First-principles data

With scalar-relativistic MP2, we obtain for an isolated pair of neutral Mg and Os atoms (lowest electronic state found, head-on collision, by centre-of-mass energy) (remark: not checked against measurements; lacks spin-orbit coupling, which matters here) a distance of closest approach (at 1 eV) of 2.021 Å, a distance of closest approach (at 3 eV) of 1.843 Å, a distance of closest approach (at 10 eV) of 1.571 Å, a distance of closest approach (at 30 eV) of 1.295 Å and a distance of closest approach (at 100 eV) of 1.018 Å.

With scalar-relativistic MP2, we obtain for a pair of neutral Rh and Cs atoms in vacuum (lowest state found, head-on (180° c.m. scattering), c.m. energies) (remark: not checked against measurements) a distance of closest approach (at 30 eV) of 1.460 Å, a distance of closest approach (at 100 eV) of 1.214 Å, a distance of closest approach (at 1000 eV) of 0.721 Å and a distance of closest approach (at 3000 eV) of 0.521 Å.